DFT results

Within PET-MAD-S 1.6+D3(BJ) (machine-learned potential), SrRb4Se2F2 (space group #123) is found to have a Hill shear modulus of 6.89 GPa, a Young's modulus (Voigt–Reuss–Hill average) of 17.64 GPa, a C11 of 25.15 GPa, a C12 of 18.79 GPa, a C13 of 5.32 GPa and a C33 of 18.08 GPa. BiKF4 (space group #166) was studied in HSE06@PBE, where its calculated energy gap equals 6.15 eV.